Calculated properties

[a mean-field microkinetic model on r2SCAN+rVV10//rev-vdW-DF2 (worse than guessing on published processes)] thermally activated ALD of CoSi on cobalt/silicon-terminated CoSi(100) from the diazadiene complex [Co(iPr-dad)2], followed by Si₂Cl₆ and finally H₂, doses: 10 Pa for 2 s then 100 Pa for 10 s then 100 Pa for 10 s, with 5 s purges, iPr-dad: 1,4-diisopropyl-1,4-diazabutadiene (remark: this model missed its lab check; growth from the precursor alone may be false; the model has no sink for the precursor's carbon, so any that stays limits growth; some by-products' volatility is assumed; the slab's lower magnetic state isn't used; self-limited growth): net growth per cycle of cobalt at a deposition temperature of 400 °C = 1.2 atoms/nm², net growth per cycle of silicon at a deposition temperature of 400 °C = 1.2 atoms/nm²
[a mean-field microkinetic model on RPBE//rev-vdW-DF2 (worse than guessing on published processes)] thermal ALD of CoSi2 on Si-terminated CoSi2(111) from Co(tmeda)Cl2, then SiHCl3, then H2, doses: 10 Pa for 2 s then 100 Pa for 10 s then 100 Pa for 10 s, with 5 s purges, tmeda: tetramethylethylenediamine (remark: this model missed its lab check; growth from the precursor alone may be false; the precursor already loosens a ligand as it lands; the model has no sink for the precursor's carbon, so any that stays limits growth; some by-products' volatility is assumed; saturation is unsure, as dense layers rebuild the surface; no growth of CoSi2; that may be false, as this functional puts deposition too far uphill): net growth per cycle of cobalt at a deposition temperature of 400 °C = 0.00 atoms/nm², net growth per cycle of silicon at a deposition temperature of 400 °C = 0.00 atoms/nm²